Simulation summary

r2SCAN+rVV10 gives the (110) surface of chalcopyrite GaLiTe<sub>2</sub> (remark: about 0.3 eV less on a face of like energy) a semilocal electron affinity χ = E<sub>vac</sub> − E<sub>C</sub> of 3.63 eV and an E<sub>vac</sub> − E<sub>VBM</sub> (semilocal DFT) of 5.66 eV. r2SCAN+rVV10 gives the (11-20) surface of Ga<sub>4</sub>CdP<sub>4</sub>S [#160] a semilocal electron affinity χ = E<sub>vac</sub> − E<sub>C</sub> of 3.67 eV and an E<sub>vac</sub> − E<sub>VBM</sub> (semilocal DFT) of 5.53 eV. r2SCAN+rVV10 gives the (100) surface of ZnHg<sub>2</sub>S<sub>3</sub> [#36] a semilocal electron affinity χ = E<sub>vac</sub> − E<sub>C</sub> of 5.27 eV and an E<sub>vac</sub> − E<sub>VBM</sub> (semilocal DFT) of 5.89 eV. r2SCAN+rVV10 gives the (31-1) surface of V<sub>3</sub>Ca<sub>2</sub>O<sub>8</sub> [#12] a semilocal electron affinity χ = E<sub>vac</sub> − E<sub>C</sub> of 4.30 eV and an E<sub>vac</sub> − E<sub>VBM</sub> (semilocal DFT) of 4.66 eV. r2SCAN+rVV10 predicts that the (010) surface of monoclinic Cu2SiS3 [Cc] has a semilocal electron affinity χ = E<sub>vac</sub> − E<sub>C</sub> of 3.70 eV and an E<sub>vac</sub> − E<sub>VBM</sub> (semilocal DFT) of 5.37 eV. r2SCAN+rVV10 predicts that the (001) surface of ScLi<sub>3</sub>Br<sub>6</sub> [#5] has a semilocal electron affinity χ = E<sub>vac</sub> − E<sub>C</sub> of 3.13 eV and an E<sub>vac</sub> − E<sub>VBM</sub> (semilocal DFT) of 6.70 eV. r2SCAN+rVV10 predicts that the (100) surface of Ti<sub>4</sub>Ca<sub>3</sub>RaO<sub>12</sub> [#107] (remark: from the mean of two faces 2.6 eV apart; about 1.2 eV more on a face of like energy; a learned potential puts a cut that couldn't be used 0.12 J/m² lower) has a semilocal electron affinity χ = E<sub>vac</sub> − E<sub>C</sub> of 2.49 eV and an E<sub>vac</sub> − E<sub>VBM</sub> (semilocal DFT) of 5.08 eV. r2SCAN+rVV10 gives the (11-1) surface of Cd2Zn2Te3Se [C2] a semilocal electron affinity χ = E<sub>vac</sub> − E<sub>C</sub> of 4.19 eV and an E<sub>vac</sub> − E<sub>VBM</sub> (semilocal DFT) of 5.51 eV. r2SCAN+rVV10 predicts that the (010) surface of Al<sub>2</sub>O<sub>3</sub> [#9] has a semilocal electron affinity χ = E<sub>vac</sub> − E<sub>C</sub> of 4.38 eV and an E<sub>vac</sub> − E<sub>VBM</sub> (semilocal DFT) of 8.96 eV. Experimentally, Al2O3 (phase not stated) has an electron affinity of 1 eV. r2SCAN+rVV10 predicts that the (0001) surface of Sn<sub>2</sub>Bi<sub>2</sub>Te<sub>5</sub> [#164] has a semilocal electron affinity χ = E<sub>vac</sub> − E<sub>C</sub> of 4.16 eV and an E<sub>vac</sub> − E<sub>VBM</sub> (semilocal DFT) of 4.54 eV. r2SCAN+U+rVV10 gives the (111) surface of Bi2NiMnO6 [C2/c] a semilocal electron affinity χ = E<sub>vac</sub> − E<sub>C</sub> of 3.78 eV and an E<sub>vac</sub> − E<sub>VBM</sub> (semilocal DFT) of 5.16 eV. r2SCAN meta-GGA predicts that the (100) surface of YMoO3 [Pnma] (remark: about 0.5 eV less on a face of like energy) has a semilocal electron affinity χ = E<sub>vac</sub> − E<sub>C</sub> of 2.18 eV and an E<sub>vac</sub> − E<sub>VBM</sub> (semilocal DFT) of 3.68 eV.